Simulation summary

- (100) monoclinic Cd$_{2}$ZnTe$_{3}$ surface (C2), d$_{slab}$ = 20.2 Å: PBEsol valence band maximum below the vacuum level 5.21 eV
- orthorhombic MnCu$_{2}$Ge (Cmcm): HSE06 net magnetization 1.03 μB per atom; vs expt.: MnCu2Ge (tetragonal): saturation moment per atom 0.71 μB (printed as average moment per Mn atom)